First-principles data

Q: What does HSE06 give for Be3Zn3S4Te2 (P3m1, no. 156) (+0.75% biaxial strain in the (0001) plane)?
A: The strain normal to the (0001) plane is -0.333 %.

Q: What does r²SCAN give for Mg4Pt2Ag (R-3m) (-0.8% biaxial strain in the (0001) plane)?
A: The strain normal to the (0001) plane is 0.738 %.

Q: What does r2SCAN+rVV10 give for W2Mo2Se3Te5 (P3m1) (-3% biaxial strain in the (0001) plane)?
A: The strain normal to the (0001) plane is 1.528 %.

Task: estimate the HSE06 result for MnAl2TiO6 (R3, no. 146) (-1% biaxial strain in the (0001) plane) (remark: not the ground state).
Answer: strain normal to the (0001) plane 0.677 %

Q: What does r²SCAN give for Ni2CuIn2 (P-3m1) (-3% biaxial strain in the (0001) plane)?
A: The strain normal to the (0001) plane is 3.143 %.

Q: What does r²SCAN give for W3GaC2 (P6_3/mmc, no. 194) (-1.6% biaxial strain in the (0001) plane)?
A: The strain normal to the (0001) plane is 1.590 %.

Q: What does r2SCAN+rVV10 give for SnSiTe3 (P-31m, no. 162) (-0.75% biaxial strain in the (0001) plane)?
A: The strain normal to the (0001) plane is 0.703 %.

Q: What does r2SCAN+D3(BJ) give for TiSnTaS6 (R3, no. 146) (-0.8% biaxial strain in the (0001) plane)?
A: The strain normal to the (0001) plane is 0.412 %.

Task: estimate the HSE06 result for SrLu2HfO6 (R-3, no. 148) (-1% biaxial strain in the (0001) plane).
Answer: strain normal to the (0001) plane 0.561 %

Q: What does PBEsol give for TiRhCoGe (R3m, no. 160) (+0.8% biaxial strain in the (0001) plane)?
A: The strain normal to the (0001) plane is -0.652 %.

Q: What does PBEsol give for UCoAl (P-62m) (+2.25% biaxial strain in the (0001) plane)?
A: The strain normal to the (0001) plane is -2.137 %.

Q: What does rev-vdW-DF2 give for MnS2 (manganese disulfide) (P-3m1, no. 164) (+2.4% biaxial strain in the (0001) plane)?
A: The strain normal to the (0001) plane is -1.978 %.

Task: estimate the r²SCAN result for NiTi (P-3) (+1% biaxial strain in the (0001) plane).
Answer: strain normal to the (0001) plane -1.395 %

Q: What does HSE06 give for CdZn4S2Se3 (R3m, no. 160) (+1.2% biaxial strain in the (0001) plane)?
A: The strain normal to the (0001) plane is -0.809 %.

Q: What does r²SCAN give for Sc3YN2 (P6_3/mmc, no. 194) (-1.2% biaxial strain in the (0001) plane)?
A: The strain normal to the (0001) plane is 0.432 %.

Q: What does r²SCAN give for La6CoSn2 (P-62m, no. 189) (+1.5% biaxial strain in the (0001) plane)?
A: The strain normal to the (0001) plane is -1.412 %.

Q: What does r²SCAN give for Si3C2Sn (P3m1) (+0.75% biaxial strain in the (0001) plane)?
A: The strain normal to the (0001) plane is -0.229 %.

Task: estimate the r²SCAN result for Li6UO6 (hexalithium uranate) (R-3m, no. 166) (+2% biaxial strain in the (0001) plane).
Answer: strain normal to the (0001) plane -1.000 %

Q: What does r²SCAN give for Bi2RuAlO6 (R-3, no. 148) (+1.5% biaxial strain in the (0001) plane)?
A: The strain normal to the (0001) plane is -0.939 %.

Q: What does r2SCAN+D3(BJ) give for HfTiS2Se2 (P-3m1, no. 164) (-1% biaxial strain in the (0001) plane)?
A: The strain normal to the (0001) plane is 0.453 %.

Q: What does r²SCAN give for Ga4Al3P3Sb4 (R3m, no. 160) (+0.8% biaxial strain in the (0001) plane)?
A: The strain normal to the (0001) plane is -0.364 %.

Q: What does r²SCAN give for Al7P2As3Bi2 (R3m) (+1.6% biaxial strain in the (0001) plane)?
A: The strain normal to the (0001) plane is -0.751 %.

Q: What does r2SCAN+D3(BJ) give for CdGeTeO6 (P-31m, no. 162) (-0.5% biaxial strain in the (0001) plane)?
A: The strain normal to the (0001) plane is 0.423 %.

Task: estimate the r²SCAN result for ScTe (scandium monotelluride) (P6_3/mmc, no. 194) (+2% biaxial strain in the (0001) plane).
Answer: strain normal to the (0001) plane -2.006 %